We ran PBEsol on the band of the P-H stretch of PH2 bonded to Ge (2 modes per cell) at the reacting site after the step PH3(g) → PH2* + H* (at two bonded surface atoms (bare Ge and bare Ge)) on H-terminated Si(110) (apart from the reaction site) (1.3 nm² cell) (remark: the product may have lower forms) and found that its average length of the bonds undergoing the stretching vibration is 1.435 Å. We ran PBEsol on the band of the Hf-Cl stretch of Cl bonded to Hf (2 modes per cell) at the reacting site after the step O-HfCl3* + MeNH2 → O-HfCl2(NHMe)* + HCl (earlier: HfCl4 binds at O-H and loses Cl as HCl) on α-cristobalite SiO2(101) with 4.9 single silanols per nm² (1.6 nm² cell) (remark: another conformer than in r2SCAN+rVV10; the product may have lower forms) and found that its average length of the bonds undergoing the stretching vibration is 2.359 Å. When the band of the Si-N stretch of NH2 bonded to Si (one mode per cell) at the reacting site after the step N-Hf(NH2)(NMe2)2* + NH3 → N-Hf(NH2)2(NMe2)* + HNMe2 (earlier: Hf(NMe2)4 binds at N-H and loses NMe2 as HNMe2, then NH3 replaces the grafted group's NMe2 with NH2, releasing HNMe2) on β-Si3N4(0001) surface terminated with 6.0 NH2 and 6.0 NH per nm² (1.5 nm² cell) is calculated with rev-vdW-DF2 (remark: the product may have lower forms), the average length of the bonds undergoing the stretching vibration is 1.722 Å. We ran PBEsol on the band of the N-H stretch of NH bonded to two Mo and N (one mode per cell) at the reacting site after the step N2H4 → NHNH2* + H* (N2H4 dissociates at a bond to H) on bare Mo(110) surface (1.1 nm² cell) (remark: the product may have lower forms) and found that its average length of the bonds undergoing the stretching vibration is 1.029 Å. We ran r2SCAN+rVV10 on the band of the O-H stretch of OH bonded to Ga and In (one mode per cell) at the reacting site before the step O-H* + WF6 → O-WF5* + HF on a-InGaZnO4 terminated by OH at an areal density of 6.9 nm⁻² (1.2 nm² cell) (remark: one small patch, and a learned potential made the glass) and found that its average length of the bonds undergoing the stretching vibration is 0.965 Å and its Cartesian interatomic force constant along the bond is 48.9 eV/Å². When the band of the antisymmetric Mo-F stretch of F bonded to Mo (one mode per cell) at the reacting site after the step MoF6 → MoF5* + F* on pristine (0001) facet of alpha-Al2O3 (1.4 nm² cell) is calculated with r2SCAN+rVV10 (remark: the product may have lower forms), the average length of the bonds undergoing the stretching vibration is 1.854 Å and the Cartesian interatomic force constant along the bond is 21.0 eV/Å². When the band of the C-H stretch of CH3 bonded to N (the higher in wavenumber of 2 such; one mode per cell) at the reacting site after the step SiMe3(NMe2) → SiMe3* + NMe2* on bare (110) facet of InP (1.5 nm² cell) is calculated with rev-vdW-DF2 (remark: the product may have lower forms), the average length of the bonds undergoing the stretching vibration is 1.112 Å. When the band of the N-H stretch of weakly hydrogen-bonded NH bonded to three Al (one mode per cell) at the reacting site before the step N-H* + N-Hf(NH2)3* → (N)2Hf(NH2)2* + NH3 (earlier: HfCl4 binds at N-H and loses Cl as HCl, then NH3 replaces the grafted group's Cl with NH2, releasing HCl (three times)) on AlN(10-10) passivated with one NH2 group on every outermost Al and one H atom on every outermost N (0.9 nm² cell) is calculated with PBEsol (remark: another conformer than in r2SCAN+rVV10), the average length of the bonds undergoing the stretching vibration is 1.037 Å. When the band of the symmetric C-H stretch of CH3 bonded to Si (one mode per cell) at the reacting site after the step SiMe3(NMe2) → SiMe3* + NMe2* on bare W(110) (1.1 nm² cell) is calculated with r2SCAN+rVV10 (remark: the product may have lower forms), the average length of the bonds undergoing the stretching vibration is 1.096 Å and the Cartesian interatomic force constant along the bond is 29.7 eV/Å². We ran PBEsol on the band of the antisymmetric C-H stretch of CH3 bonded to Si (6 modes per cell) at the reacting site after the step SiMe3(NMe2) → SiMe3* + NMe2* on bare Au(111) surface (1.2 nm² cell) (remark: the real surface's full reconstruction is left out; the product may have lower forms) and found that its average length of the bonds undergoing the stretching vibration is 1.104 Å. When the band of the Ru-O stretch of O bonded to C and Ru (2 modes per cell) at the reacting site after the step W(CO)6 → W(CO)5* + CO* on bare Ru(0001) surface (1.0 nm² cell) is calculated with PBEsol (remark: the product may have lower forms), the average length of the bonds undergoing the stretching vibration is 2.154 Å. We ran rev-vdW-DF2 on the band of the N-C stretch of CH2 bonded to C and N (2 modes per cell) at the reacting site after the step Hf(NEtMe)4 → Hf(NEtMe)3* + NEtMe* on clean germanium (100) surface with p(2×2) dimer buckling (1.3 nm² cell) (remark: the product may have lower forms) and found that its average length of the bonds undergoing the stretching vibration is 1.493 Å. When the band of the antisymmetric C-H stretch of CH3 bonded to Al and Ir (the lower in wavenumber of 2 such; one mode per cell) at the reacting site before the step Cl* + AlMe2* → AlMe2Cl (earlier: AlMe2Cl monomer dissociates at its bond to Cl) on bare Ir(111) (1.0 nm² cell) is calculated with rev-vdW-DF2, the average length of the bonds undergoing the stretching vibration is 1.109 Å. We ran PBEsol on the band of the Zr-O stretch of OH bonded to two Zr (mixed with the bend of OH bonded to two Zr; one mode per cell) at the reacting site after the step O-H* + MoO2Cl2 → O-MoO2Cl* + HCl on hydroxylated (001) face of monoclinic-phase ZrO2 with bridge-bonded OH at an areal density of 7.5 nm⁻² (1.1 nm² cell) (remark: the product may have lower forms) and found that its average length of the bonds undergoing the stretching vibration is 2.146 Å. When the band of the antisymmetric Hf-O stretch of O bonded to two Hf and Ru (mixed with the antisymmetric Hf-O stretch of O bonded to three Hf and Ru; Ru-C stretch of CH bonded to two C and Ru; one mode per cell) at the reacting site after the step O-H* + RuCp2 → O-Ru(C5H5)* + CpH on hydroxylated monoclinic HfO2(-111), with 2.3 terminal OH and 2.3 bridging OH per nm² (1.3 nm² cell) is calculated with r2SCAN+rVV10 (remark: the product may have lower forms), the average length of the bonds undergoing the stretching vibration is 2.063 Å and the Cartesian interatomic force constant along the bond is 7.2 eV/Å².